First-principles data

compound & symmetry & method & result \\
\hline
Cs₂Li₂SiS₄ & P1̄, no. 2 & r2SCAN+rVV10 & mean Bader charge (Cs) 0.81 e; mean Bader charge (Li) 0.88 e; mean Bader charge (Si) 2.68 e; mean Bader charge (S) -1.52 e \\
C₂₈H₃₂Br₂CuN₈O₂ & P1̄, no. 2 & r2SCAN+rVV10 & elastic constant (C45) 2.0 GPa; elastic constant (C46) 0.4 GPa; elastic constant (C56) 0.3 GPa \\
Ca₂AuAs & Fm3̄m, no. 225 & DFT-r2SCAN & formation energy -1.1 eV/atom \\
C10H9N3O2 & P-1 & r2SCAN+rVV10 & mean electron effective mass 5.00 m_e \\
ordered Zr₀.₅Ti₀.₅Si & Pmn2₁, no. 31 & DFT-r2SCAN & states at the Fermi level 0.24 per eV per atom \\
VCo4Ni15 & P4/mmm & DFT-r2SCAN & formation energy 0.0 eV/atom \\
La3AuSiS7 & P63 & DFT-r2SCAN & bulk modulus 68 GPa \\
CaY₄Al₅ & P4/mmm, no. 123 & DFT-r2SCAN & width of hyperbolic range 0.00 eV; mean interband ε2 from 800 to 2500 nm 21 \\
Fr₂Rh₃Se₄ & Fmmm, no. 69 & r2SCAN+rVV10 & formation energy -0.7 eV/atom \\
AcIrBeN & P4/nmm, no. 129 & DFT-r2SCAN & permittivity at 633 nm (ε1) 1.1; permittivity at 633 nm (ε2) 9.6 \\
RbLiInF₅ & C2/c, no. 15 & DFT-r2SCAN & field gradient Vzz (Rb) 6.45 ×10²¹ V/m²; field gradient's asymmetry (Rb) 0.22; quadrupole coupling size (Rb) 20.8 MHz; highest NQR line (Rb) 10.5 MHz; field gradient Vzz (Li) -0.021 ×10²¹ V/m²; field gradient's asymmetry (Li) 0.93 \\
Ba₂Ni₂Zn & Immm, no. 71 & DFT-r2SCAN & resistivity times mean free path along worst axis 34.2 ×10⁻¹⁶ Ω m² \\
C₇H₇NO₆Zn & C2/c, no. 15 & r2SCAN+rVV10 & mean Bader basin volume (N) 12.8 Å³; mean Bader basin volume (H) 3.1 Å³; mean Bader basin volume (Zn) 9.3 Å³; mean Bader basin volume (C) 8.1 Å³; mean Bader basin volume (O) 16.1 Å³ \\
FrTlCuF₆ & Imma, no. 74 & DFT-r2SCAN & volume 18 Å³/atom \\
PdAu₁₄Ga & Amm2, no. 38 & DFT-r2SCAN & formation energy 0.0 eV/atom \\
Sr₅Pd₂Au₂ & Cmce, no. 64 & DFT-r2SCAN & plasma frequency 2.35 eV; rms Fermi velocity 3.56 ×10⁵ m/s; resistivity times mean free path 34.4 ×10⁻¹⁶ Ω m²; lowest plasma frequency 2.30 eV; highest plasma frequency 2.38 eV; resistivity times mean free path along best axis 33.1 ×10⁻¹⁶ Ω m² \\